First-principles data

r2SCAN+rVV10 and HSE06 predicts that rhombohedral Cl1 O1 Yb1 in R-3m has a largest ω_LO among the polar modes of 534 1/cm.
r2SCAN+rVV10 predicts that triclinic C₁₈H₂₀CuN₄O₆ in P-1 (remark: without LO-TO splitting) has a highest phonon wavenumber at q = 0 (without LO–TO splitting) of 3212 1/cm.
HSE06 + SOC gives Cu2CdSiSe4 in Pmn21 a thermopower of the undoped material at 900 K assuming DOS-proportional scattering of -860 μV/K.
r2SCAN + SOC predicts that HfSeS in P3m1 (remark: The undoped crystal's own electrons and holes change the coefficient by 10 μV/K or more up to 10¹⁸ per cm³ at 900 K, and the second set's often at heavier doping and lower temperature too. Those values hang on the gap, and on giving electrons and holes the same relaxation time. r2SCAN usually makes a gap too narrow. HSE06 gives these bands a gap of 1.28 eV) has a σ_aa/τ at zero doping and T = 600 K of 0.0025 ×10¹⁸ per Ω m s, a σ_aa/τ at zero doping and T = 900 K of 0.087 ×10¹⁸ per Ω m s, an intrinsic σ/τ along c at 600 K of 0.00043 ×10¹⁸ per Ω m s and an intrinsic σ/τ along c at 900 K of 0.017 ×10¹⁸ per Ω m s.
r2SCAN+rVV10 gives monoclinic As1 Mn1 Se4 in C2/m a mean atomic volume of 22 A^3/atom.
r²SCAN predicts that tetragonal Cs3 F7 Ti1 in P4/mbm has an α_h of 19.6 and an average longitudinal optical (LO) phonon energy of 27 meV.
r2SCAN+rVV10 gives tetragonal Bi3 F1 Sr5 in I4/mcm a constant-volume specific heat capacity at 298 K of 0.201 kJ/(kg K).
r2SCAN+U predicts that monoclinic Ag1 Cr1 F5 in C2/m has a mean atomic volume of 14 A^3/atom.
r2SCAN + SOC gives p-type carriers in hexagonal N1 Y1 in P6₃/mmc a thermopower S with 1e+18 carriers/cm³ at 300 K of 423 μV/K, a thermopower S with 1e+19 carriers/cm³ at 300 K of 231 μV/K, a thermopower S with 1e+20 carriers/cm³ at 300 K of 81 μV/K and a thermopower S with 1e+21 carriers/cm³ at 300 K of 39 μV/K.
HSE06 + SOC gives CB electrons in rhombohedral Ge1 Sb1 Te3 in R-3 a maximum S²σ/τ at 300 K for abs(S) ≥ 100 μV/K of 1.4 ×10¹⁰ W/(m K² s).
r2SCAN+U gives monoclinic Ca1 Fe1 La1 O6 Ti1 in Pc a r.m.s. amplitude of vibration of calcium parallel to the a axis at 298 K of 0.083 Å, a b-axis RMS displacement of Ca at 298 K of 0.085 Å, a √⟨u_c²⟩ of Ca at 298 K of 0.087 Å, a r.m.s. amplitude of vibration of lanthanum parallel to the a axis at 298 K of 0.074 Å, a b-axis RMS displacement of La at 298 K of 0.076 Å and a √⟨u_c²⟩ of La at 298 K of 0.073 Å.
r2SCAN+U gives rhombohedral Fe1 La2 Li1 O6 in R-3 (absolute temperature 300 K) an intragrain lattice thermal conductivity along a for a grain size of 100 nm of 1.9 W/m·K, an intragranular κ_lat along the b axis (grain size 100 nm) of 1.9 W/m·K and an intragranular κ_lat along the c axis (grain size 100 nm) of 2.7 W/m·K.